DFT results

an optimally tuned hybrid with spin-orbit coupling run on Li2Ba2Se3 (No. 166) finished: theoretical band gap = 3.81 eV
r2SCAN meta-GGA run on Mn12Ge5 (No. 155) finished: volume = 15.0 Å³ per atom
r2SCAN meta-GGA run on Sc7V9O24 (No. 1) finished: formation energy = -3.15 eV per atom
the study of a defect (r2SCAN, against HSE06's band edges) run on Cu2ZnIn2S5 (Cm), Sb on S's site finished: defect's formation energy in mid-gap, under the growth that favours it = 1.19 eV
r2SCAN+rVV10 run on Cu2HfGa (No. 194) finished: density = 10.62 g/cm³, energy above competing phases = 25 meV/atom, cohesive energy = 4.83 eV/atom, states at Fermi level = 0.37 per eV per atom
vdW-DF-cx run on HfTa2Te6 (No. 12), (20-1) facet finished: surface energy = 0.23 J/m²
HSE06+TS (on r2SCAN+rVV10's structures) run on gamma-InSe (No. 160), scheme: MBD-FI, parts: layers finished: exfoliation energy in HSE06+TS = 18.4 meV/Å²
r2SCAN meta-GGA run on Ba3W2O9 (No. 167) finished: formation energy = -2.92 eV per atom
r2SCAN meta-GGA run on AgZnGaSe3 (No. 122), (001) facet finished: surface energy = 0.44 J/m²
r2SCANh run on Mg15ZnW8O40 (Cm) finished: theoretical band gap with spin-orbit coupling = 3.67 eV, density = 5.54 g/cm³, energy above competing phases = 78 meV/atom
r2SCAN meta-GGA run on Ga9As8N (No. 1), neutral nitrogen monovacancy (remark: unsure) finished: change of the net moment by a vacancy = 0.00 μB
r2SCAN meta-GGA run on FeAl (P4/mmm) finished: shear modulus = 57 GPa, Young's modulus = 146 GPa [expt.: FeAl (ordered bcc, Pm-3m): Young's modulus = 263 GPa]
HSE06 hybrid DFT run on TiMoN2 (No. 194) finished: formation energy = -0.89 eV per atom
r2SCAN meta-GGA run on ZrCoCu (No. 74) finished: shear modulus = 59 GPa, Young's modulus = 156 GPa
HSE06 hybrid DFT run on Y2Mn2O7 (No. 227) finished: theoretical least direct gap = 2.71 eV
r2SCAN meta-GGA run on Rh3Al4 (No. 166) finished: formation energy = -0.98 eV per atom